DFT results

Au2AgAl (space group C2/m) (on the lattice of Au2AgZn) was studied in SevenNet-0 (machine-learned potential) (remark: doubtful: it relaxed to a cell whose proportions differ from the given one's by over 8%), where its lowest optical phonon frequency at Γ (imaginary shown as negative) equals 68.75 cm^-1.
Within r²SCAN, FeTiNb (space group Imma, orthorhombic) (remark: doubtful) is found to have a lowest optical phonon frequency at Γ (imaginary shown as negative) of 83.40 cm^-1.
Ag2CdSnSe4 (space group I-42m) (+4.5% biaxial strain in the (110) plane, other dimensions held) was studied in PET-OMat-S (machine-learned potential), where its lowest optical phonon frequency at Γ (imaginary shown as negative) equals 33.35 cm^-1.
Within r²SCAN, ZrCdK2O4 (space group I-4, tetragonal) is found to have a lowest optical phonon frequency at Γ (imaginary shown as negative) of 81.70 cm^-1.